Calculated properties

1. α-cristobalite SiO2(101) with a single-silanol density of 4.9 nm⁻², band of the umbrella of CH3 bonded to Si (3 modes per cell) at the reacting site before the step O-SiMe3* + AlMe3 → O-AlMe2* + SiMe4 (earlier: SiMe3(NMe2) binds at O-H and loses NMe2 as HNMe2), 1.6 nm² cell: GGA-PBEsol (remark: such values missed their lab check in r2SCAN+rVV10) intensity-weighted band center in the harmonic approximation 1216 1/cm
2. AuAl2 (Fm-3m), fluorite-type structure, in shear on (001) along [110], other stresses relaxed: GGA-PBEsol (remark: not checked against measurements; in r2SCAN an instability sets in before the peak) engineering shear strain γm corresponding to the stress maximum 22.6 %
3. HF2⁻-mediated Si–O bond scission in the SiO2 model cluster Si(OH)3-OSi(OH)2F in water, 3 further explicit waters, etchant at 1 mol/L, associative path: r2SCAN-D4/SMD//B3LYP-D4 (remark: this method missed its lab check) effective activation Gibbs energy at 25 °C (maximum rise above the lowest preceding minimum, reactants included) 54.9 kJ/mol, log10 of the Eyring rate constant per bond (s⁻¹) at 25 °C and 1 M etchant 3.2
4. 4H-SiC, B at the Si position neighboring Cl at the C position, 4H polytype, charge +1, spin 1/2, on the hexagonal site of C and the quasi-cubic site of Si, about C1 symmetry, nucleus: Cl with 3 Si at 2.20 to 2.48 Å and 1 B at 2.36 Å, part of the defect, 2.48 Å from the atom with the most spin: HSE (remark: the sign means little, as η is near 1) ³⁵Cl nuclear quadrupole coupling constant e²qQ/h 18.9 MHz, ηQ 0.93